Simulation summary

[PET-MAD-S 1.6+D3(BJ) (machine-learned potential)] HfSSe in No. 2, sulfur-site phosphorus (PS), 1 in 12: energy of substitution = 2.5 eV
[r²SCAN] Mg3V2O8 in Cmce, Cu substituting for V, 1 in 4: energy of substitution = 11.0 eV
[r2SCAN+D3(BJ)] Fr3HCl2 in No. 164, francium-site cesium (CsFr) (next to 3 Cl and 3 H), 1 in 12: energy of substitution = -0.1 eV
[HSE] Ti4Ir7Si6 in No. 229, titanium-site vanadium, 1 in 8 (remark: doubtful: it includes the strain energy of another functional's geometry): energy of substitution = 0.2 eV
[r²SCAN] CaSn2O4 in Imma, Ge substituting for Sn (6-fold site), 1 in 8: energy of substitution = 0.2 eV
[GGA-PBEsol] SrYIr4 in No. 216, strontium-site lanthanum (LaSr), 1 in 4: energy of substitution = -1.3 eV
[r²SCAN] HfZrTa4 in No. 216, hafnium-site sodium (NaHf), 1 in 4 (remark: doubtful): energy of substitution = 2.1 eV
[r²SCAN] pilsenite (Bi4Te3) in R-3m, Mg substituting for Bi (3-fold site), 1 in 16: energy of substitution = 0.6 eV
[SevenNet-0+D3(BJ) (machine-learned potential)] CaMgSc4O8 in No. 160, calcium-site bismuth (BiCa), 1 in 4: energy of substitution = 5.4 eV
[GGA-PBEsol] Ti2IrRhCo2Al2 in No. 115, cobalt-site copper (CuCo) (site 1 of 2), 1 in 8: energy of substitution = 0.6 eV
[AM05] Zr2Ni2Ag in No. 127, nickel-site copper (CuNi), 1 in 12 (remark: doubtful: it includes the strain energy of another functional's geometry): energy of substitution = 0.6 eV
[r²SCAN] rock-salt SnTe in Fm-3m, Hf substituting for Sn, 1 in 16: energy of substitution = 0.4 eV
[PET-OMat-S (machine-learned potential)] α-germanium monoselenide, selenium-site tin (SnSe), 1 in 16 (remark: doubtful: it includes the strain energy of another functional's geometry): energy of substitution = 1.9 eV
[PET-MAD-S 1.6+D3(BJ) (machine-learned potential)] Al5P2As2Sb in Cm, Ge substituting for P (site 1 of 2), 1 in 10: energy of substitution = 2.0 eV
[r²SCAN] Nb4FeP in No. 124, niobium-site molybdenum (MoNb), 1 in 16: energy of substitution = 0.4 eV
[r²SCAN] Au2AgAlTe4 in No. 121, gold-site manganese (MnAu), 1 in 8: energy of substitution = -1.2 eV